NiCoIr₁₀ [#8] by DFT (PBEsol) -> total magnetic moment per atom 0.2 μB per atom
LaScRhSi2 [I-4m2], (100) surface, 4.2 Å film by PBEsol+DMFT -> largest long-lived d-shell local moment in the paramagnetic state 0.037 μ_B, largest instantaneous d-electron local moment 1.179 μ_B, quasiparticle mass enhancement factor m*/mb 1.020
ZrTiSe4 [P2/m], Sb substituting for Se (next to 2 Ti and 1 Zr), 1 in 16 by DFT-LDA -> density of electronic states g(E) within roughly 0.4 eV on either side of the Fermi level 0.344 states/eV per atom
(100)-oriented WTaN surface [#129], thickness t = 9.2 Å by HSE06 hybrid DFT -> E_vac − EF 3.8 eV